crystal; system; functional; remark; κ_lat at room temperature with the defects modeled as pure mass disorder [W/m-K]; lattice thermal conductivity κL at room temperature including only the force-constant perturbation of the defect [W/m-K]
diamond cubic elemental silicon; substitutional W dopant, 1×10^20 uncharged defects per cm³, each with 2 unpaired electrons; r2SCAN + T-matrix and Boltzmann transport; "this method missed its lab check; leaves out scattering by the defect's spin or reorientation"; 60.6; 107